DFT results

| Formula | Space group | Case | Method | Remark | WF [eV] |
|---|---|---|---|---|---|
| PtCo4Ir(11-20) surface | P-3m1, trigonal | 7.8 Å film | r²SCAN | - | 4.64 |
| Zn2LaMg2 | - | film, in (100) orientation,, about 9 Å thick (on the ordered crystal's own axes) | LDA+SOC | - | 3.54 |
| BaCa | P4/nmm | (101) surface, 8.3 Å film | WC | - | 2.57 |
| YAsO | Imm2 | (100) surface, 9.8 Å film | SG4 | doubtful: the cell's symmetry or starting geometry may have kept it from a lower structure | 3.71 |
| AlRu2P(100) surface | Cmcm, orthorhombic | 7.7 Å film | r²SCAN | - | 4.31 |
| ReMoS3Te | Pm, monoclinic | two-dimensional crystal, 1 layer | r2SCAN+D3(BJ) | doubtful | 3.91 |
| Zr3Se | - | film, in (110) orientation,, about 8 Å thick | BLYP | - | 2.38 |
| Mo3N2(10-11) surface | R-3c, rhombohedral | 4.2 Å film | HSE03 | - | 3.78 |